Simulation summary

Q: What does r²SCAN+U+rVV10 give for tetragonal Fe1 I1 O3 Sr2 [I4mm, tetragonal]?
A: The magnetic moment is 0.00 μB/atom.

Task: estimate the DFT-PBE result for hexagonal B4 Ni3 V1 [P63/m, hexagonal].
Answer: magnetic moment 0.00 μB/atom